crystal  system  functional  remark  shortest N(adsorbate)-In(surface) bond length [Å]  largest adsorption-induced change in W-N bond length [Å]  largest adsorption-induced change in C-N bond length [Å]
W(NtBu)2(NMe2)2 adsorbed on bare In0.5Ga0.5As(110)  coverage 0.51 per nm², intact  r²SCAN+rVV10  the alloy is an ordered stand-in  2.35  0.116  0.031